DFT results

B at the Σ17 (530)[001] STGB in bcc W, lowest-energy interstitial site, one solute atom per 0.88 nm² / DFT (r2SCAN) (remark: this method missed its lab check) / segregation energy from an interstitial site in bulk W (negative if bound): -3.97 eV
perovskite BaTiO3 with 1 Mg for Ti and 2 Nb for Ti in 8 formula units, lowest arrangement found, stress-free, space group Cm / r2SCAN+rVV10 (remark: not checked against measurements) / calculated band gap: 2.53 eV
alpha-quartz SiO2 (P3221), As–Ga defect pair (AsSi–GaSi), charge -1, spin 1/2, about C1 symmetry, nucleus: O with 1 As at 1.69 Å and 1 Ga at 1.82 Å, 1.69 Å from the atom with the most spin / DD-PBE0 on HSE06 geometries (remark: this charge is never the stable one) / isotropic ¹⁷O hyperfine coupling a: -34.6 MHz / axial ¹⁷O hyperfine coupling b (A∥ = a + 2b): -6.39 MHz / quadrupole coupling eQVzz/h of ¹⁷O: -8.61 MHz / net spin on the atom (in its Voronoi cell): 0.030 electrons
NO adsorbed on Rh(100) / rev-vdW-DF2 / shortest bond from adsorbate N to surface Rh: 1.94 Å / N-O bond length within the adsorbate: 1.19 Å
a shorted capacitor of polar (Pca21) Hf0.5Zr0.5O2 (001) between RuAl(110) electrodes, 8 cation planes thick, ordered alloy, CsCl-type RuAl strained to fit the film, abrupt single-domain model, polarization counted from cubic fluorite, with 1/2 O added and 1/2 H added for each outermost cation at its top interface, polarized away from the top interface / RPBE on r2SCAN+rVV10 geometries (remark: not checked against measurements; includes any change in the interface's reconstruction) / energy change from the stoichiometric interface (relative to O2 and H2 at 0 K, uncorrected): -2.98 eV per OH added
amorphous Si2N2O with 1.7 NH2, 3.4 OH and 3.4 NH per nm², after adsorbing 3.4 HCl per nm², 1.18 nm² cell / r2SCAN+rVV10 (remark: a rebuilt layer, which a real surface needn't reach; from a provisional projection; one patch of a glass that a learned potential made; the starting surface has a lower form) / mean H-N ICOHP (added H bonded to 1 N): -8.37 eV / mean H-N bond order ICOBI (added H bonded to 1 N): 0.77
SiO2 on the polar faces of 4H-SiC, Si atom (bonded to 4 C at 1.84 to 1.92 Å; bonded to the added C; 5.7 Å into the 4H-SiC from the interface at the Si face (0001) of 4H-SiC) at interstitial C (charge +2; 6.8 Å into the 4H-SiC from the interface at the Si face (0001) of 4H-SiC) in a stack / HSE06 ΔSCF (remark: atoms' shifts narrowly missed their lab check; one small model of the interface; the frozen core made Si's shifts 12% too large in test molecules) / core-level Si 2p binding-energy shift (relative to the mean line inside the 4H-SiC without the defect): 1.38 eV
tetragonal Mo2N (I41/amd), freestanding 0.21 nm thick membrane with (100) surface orientation, made, 1 monolayer, 300 K, transport along [010] / DFT (r2SCAN) (remark: not checked against measurements; magnetic here, unlike the bulk, perhaps spuriously) / ballistic conductance per width (Fermi level shifted by -0.2 eV): 2.90 G₀/nm / ballistic conductance per width (Fermi level shifted by -0.1 eV): 2.99 G₀/nm / ballistic conductance per width (Fermi level shifted by +0.1 eV): 2.46 G₀/nm / ballistic conductance per width (Fermi level shifted by +0.2 eV): 1.90 G₀/nm